r2SCAN gives Ca₃Cu₂In₇ (R3̄m) a worst-axis ρ_0λ of 22.9 ×10⁻¹⁶ Ω m².
r2SCAN+rVV10 shifted to the HSE06 gap gives SiTe₂ (silicon ditelluride) (P2₁/c) a computed energy difference ΔE (absorption onset minus band gap) of 0.44 eV, a photon energy at which the direct absorption coefficient reaches 10 μm⁻¹ of 2.33 eV, an α_dir(589 nm) of 4.9 per μm and a theoretical maximum power conversion efficiency of a 0.5 μm thick solar cell from direct absorption of 19.9 %.
r2SCAN gives NbV2As3 (Pmc21) a V_zz at the Nb nucleus of -2.92 ×10²¹ V/m², an asymmetry parameter of the electric field gradient at Nb of 0.88, a Nb quadrupolar coupling constant C_Q (absolute value) of 22.6 MHz and a frequency of the uppermost Nb NQR line of 3.52 MHz.
r2SCAN + SOC predicts that Ba₂CdO₆W (C2/m) has a SOC-induced valence-band spin splitting of 0.00 meV, a linear spin-splitting coefficient for holes of 0.00 eV Å, a conduction-band spin splitting of 0.00 meV and a conduction-band spin-splitting coefficient α of 0.00 eV Å.